DFT results

Crystal, Space group, System, Functional, Result
rhombohedral perovskite BiAlO₃, -, (0001) plane strained biaxially by -1%, DFT-PBEsol, calculated smallest valence-to-conduction band gap at the same k-point 2.869 eV
NaFeS2O8, C2/m, -, DFT-PBEsol, formation energy from the elements -1.56 eV per atom